transition-state theory on r²SCAN+rVV10 predicts that the reaction CF3COOH → C2OF3* + O* + H* (in which further bonds part too) on clean W(110) (cell footprint 1.13 nm², gas pressure set to 10 Pa) (remark: this method missed its lab check on sticking probabilities) has an E_a(from adsorbed state, 250 °C) in the Arrhenius rate law of 0.48 eV, a log10(ν / s⁻¹) of the reaction out of the adsorbed state at 250 °C of 13.3, a log10 of the surface reaction rate constant relative to the adsorbed state, k in s⁻¹, T = 250 °C of 8.7 and a log10 of the reaction probability at 250 °C of 0.0.
transition-state theory on optB88-vdW//r²SCAN+rVV10 predicts that the reaction [C2H3O2]* + Mo(PhEt)2 → [C2H3O2]Mo(PhEt)* + PhEt (Mo(PhEt)2 = bis(ethylbenzene)molybdenum) at a full inhibitor layer of acetic acid (bound by AcOH + NH2* → C2H3O2* + NH3; 4.3 per nm²) on amorphous Si3N4 with 4.3 NH2 and 4.3 NH per nm² (1.16 nm² cell, gas at 10 Pa) (remark: not checked against measurements; crowded by its periodic images; from a constrained structure, not a true saddle; its edge-sharing tetrahedra may be unusually reactive; one patch of a glass that a learned potential made; the slab has a lower form; the top may be a constrained point on the way into the layer; with estimated vibrations) has an E_a(from adsorbed state, 250 °C) in the Arrhenius rate law of 2.38 eV and a log10 of the surface reaction rate constant relative to the adsorbed state, k in s⁻¹, T = 250 °C of -11.4.
transition-state theory on rev-vdW-DF2//r²SCAN+rVV10 predicts that the reaction O-H* + Hf(NMe2)4 → O-Hf(NMe2)3* + HNMe2 (Hf(NMe2)4 = tetrakis(dimethylamido)hafnium) at a full inhibitor layer of bis(dimethylamino)dimethylsilane (bound by SiMe2(NMe2)2 + H* → SiC4H12N* + C2H7N; 1.8 per nm²) on amorphous Al2O3 with 7.2 OH per nm² (1.11 nm² cell, gas at 10 Pa) (remark: not checked against measurements; one patch of a glass that a learned potential made; the slab has a lower form; the top may be a constrained point on the way into the layer; with estimated vibrations) has an E_a(from adsorbed state, 250 °C) in the Arrhenius rate law of 0.49 eV, a log10 of the surface reaction rate constant relative to the adsorbed state, k in s⁻¹, T = 250 °C of 3.4, a log10 of the back-reaction rate constant in s⁻¹ at 250 °C of 5.9 and a log10 of the reaction probability at 250 °C of -11.5.
transition-state theory on ωB97M-V//r²SCAN+rVV10 predicts that the reaction O-H* + HfCp(NMe2)3 → O-Hf(C5H5)(NMe2)2* + HNMe2 (HfCp(NMe2)3 = (cyclopentadienyl)tris(dimethylamido)hafnium) at a full inhibitor layer of 2,2,6,6-tetramethyl-3,5-heptanedione (enol) (bound by Hthd + OH* → C11H19O2* + H2O; 1.4 per nm²), less one molecule per cell, on amorphous SiO2 surface bearing 4.1 OH groups per nm² (cell footprint 1.45 nm², gas pressure set to 10 Pa) (remark: not checked against measurements; from a constrained structure, not a true saddle; one patch of a glass that a learned potential made; the slab has a lower form; with estimated vibrations) has an E_a(from adsorbed state, 250 °C) in the Arrhenius rate law of 0.09 eV, a log10 of the surface reaction rate constant relative to the adsorbed state, k in s⁻¹, T = 250 °C of 9.4, a log10 of the back-reaction rate constant in s⁻¹ at 250 °C of 4.0 and a log10 of the reaction probability at 250 °C of -0.3.
transition-state theory on rev-vdW-DF2//r²SCAN+rVV10 predicts that the reaction Mo(cht)(CO)3 → C10H7MoO3* + H* (by C-H scission; Mo(cht)(CO)3 = tricarbonyl(cycloheptatriene)molybdenum) on bare Ru(0001) (1.01 nm² cell, gas at 10 Pa) (remark: this method missed its lab check on sticking probabilities; the adsorbed molecule has a nearly broken bond) has an E_a(from adsorbed state, 250 °C) in the Arrhenius rate law of 0.84 eV and a log10 of the surface reaction rate constant relative to the adsorbed state, k in s⁻¹, T = 250 °C of 5.6.